First-principles data

[r²SCAN] Mn2Fe21B6 (Fm-3m) (remark: the magnetic order is undecided): largest atomic magnetic moment = 3.81 μ_B, saturation magnetization = 1.61 T, absolute spin polarisation at the Fermi level = 29 %, min(E_non-FM) − EFM = -11 meV per magnetic atom